{"compound": "Ni5Al6", "space_group": "Immm", "system": "(001) surface, no spin", "method": "r2SCAN", "E_surf [J/m²]": 1.8}
{"compound": "HfRh2Sn(112)", "space_group": "#139", "method": "r2SCAN", "E_surf [J/m²]": 1.4}
{"compound": "La17O36Sc6Sr(101)", "space_group": "#1", "method": "r2SCAN", "E_surf [J/m²]": 1.0}
{"compound": "PrMg2Ni8Pd", "space_group": "R-3m", "system": "(01-18) surface", "method": "r2SCAN", "E_surf [J/m²]": 1.8}